Calculated properties

tetragonal Cu<sub>2</sub>ZnCl<sub>4</sub> [I-42m] | DFT (r2SCAN) | elastic Debye temperature: 196.2 K
tetragonal Mg<sub>6</sub>GaSn [P4/mmm] | DFT (PBEsol) | formation energy: -0.1 eV/atom
PbZn3TeSeS2 [Pm] | MACE-MPA-0 (machine-learned potential) | transverse speed of sound in a polycrystal: 1.517 km/s | elastic Debye temperature: 170.9 K
hexagonal CoWN<sub>2</sub> [P6<sub>3</sub>mc] | PET-OMat-S (machine-learned potential) (remark: not the ground state) | volume: 10 Å³/atom
CsLiZnTe2 [I-4m2] | r²SCAN+D3(BJ) (remark: without LO-TO splitting) | highest zone-center phonon: 337 cm-1
tetragonal SrAl<sub>2</sub>Se<sub>4</sub> [I422] | AM05 (remark: doubtful: it includes the strain energy of another functional's geometry) | formation energy: -1.3 eV/atom
orthorhombic CaCu<sub>2</sub> [Imma] | r²SCAN+D3(BJ) (remark: doubtful: it includes the strain energy of another functional's geometry) | formation energy: -0.1 eV/atom
orthorhombic TaMoAsP [Imm2] | PET-OMat-S (machine-learned potential) | lowest optical phonon at the zone centre (negative if imaginary): 124.6 cm⁻¹
orthorhombic CrB [Pnma] | DFT (r2SCAN) | lowest optical phonon at the zone centre (negative if imaginary): 228.6 cm⁻¹
tetragonal Li<sub>2</sub>GeMoN<sub>4</sub> [I-4] | DFT (PBEsol) | bulk modulus: 87 GPa
CaSnSSe [Pmm2] | optB88-vdW (remark: doubtful) | volume: 26 Å³/atom
monoclinic Nb<sub>10</sub>CoIr [C2/m] | optB88-vdW (remark: doubtful: it includes the strain energy of another functional's geometry) | formation energy: -0.1 eV/atom